First-principles data

InF3 in Pm-3m | TASK (remark: doubtful) | reciprocal of the direction-averaged inverse hole effective mass: 0.731 m_0
CdZnTe2 in Pmm2, +0.5% isotropic strain within the (001) plane | PBE | length of lattice vector a: 4.534 Å | b-axis length: 4.535 Å | lattice parameter c: 19.20 Å | D_calc: 5.463 g cm⁻³ | ⟨dNN⟩: 2.751 Å | minimum distance from Te to its nearest neighbors: 2.703 Å
Mg4SSe2Te in P3m1 | MACE-MPA-0 (machine-learned potential) | C44: 14.41 GPa | Poisson's ratio (Hill): 0.345 | speed of sound (longitudinal, polycrystalline): 4.649 km s⁻¹ | transverse wave speed cT in a polycrystalline solid: 2.259 km s⁻¹ | Debye characteristic temperature from elastic data: 249.2 K
HfMoTe4 in Pm, on the lattice of TiMoTe4 | LDA | DOS within ~0.4 eV of EF: 0.500 states/eV per atom
Ti2PtPdSi4 in Pm, -3.6% isotropic strain within the (100) plane | WC | DOS within ~0.2 eV of EF: 0.433 states/eV per atom | energy difference ΔE with respect to the unstrained lattice: 20.28 meV per atom | mean biaxial stress (tension positive): -4.953 GPa
Re2Si in P6_3/mmc | MACE-MPA-0 (machine-learned potential) (remark: doubtful: the cell is unstable against strain in DFT) | C11: 310.9 GPa | C12: 567.2 GPa | C13: 286.0 GPa | C33: 593.4 GPa | C44: -24.94 GPa
SnGeS4 in P-3m1 | r2SCAN+rVV10 | reciprocal of the direction-averaged inverse hole effective mass: 0.869 m_0
W2MoSi6 in C222, +2.4% isotropic strain within the (001) plane | PBE | length of lattice vector a: 4.723 Å | b-axis length: 8.190 Å | lattice parameter c: 6.535 Å | D_calc: 8.305 g cm⁻³ | ⟨dNN⟩: 2.561 Å | minimum distance from W to its nearest neighbors: 2.579 Å
MnCoPd3Ni3 in P-4m2, ε_[001] = +2%, uniaxial | PBEsol | DOS within ~0.2 eV of EF: 1.083 states/eV per atom | spin polarisation of the electronic states near the Fermi level: -68.24 % | maximum local spin moment: 3.686 μ_B | energy difference ΔE with respect to the unstrained lattice: 2.408 meV per atom | applied uniaxial stress (σ > 0 for tension): 3.135 GPa
TiCoSi in Pnma | rVV10 | V/N: 13 Å^3/atom
Mo4SeS7 in Cm, (001) plane strained biaxially by +2.25%, remaining dimensions unchanged | MACE-MPA-0+D3(BJ) (machine-learned potential) | energy difference ΔE with respect to the unstrained lattice: 10.94 meV per atom | mean biaxial stress (tension positive): 4.034 GPa
MoReS2Se2, atomically thin sheet, +4.5% in-plane uniaxial strain perpendicular to the shortest lattice vector, other dimensions fixed | PBEsol (remark: doubtful) | work function φ: 4.8 eV